Formula; Space group; Theory; Result
InCr2V2Te8; Imm2; r²SCAN+rVV10; volume 27.8 Å³ per atom
TlSbBr6; C2/c; r²SCAN+rVV10; "energy above hull 8 meV/atom; cohesive energy 2.37 eV/atom; density 5.00 g/cm³; formation energy with spin-orbit coupling -0.587 eV/atom"